Calculated properties

We ran phonons alone in PBEsol, at 300 K on tetragonal SrIrSi₃ in I4mm, tetragonal and found that its electron MFP at room temperature is 7.5 nm.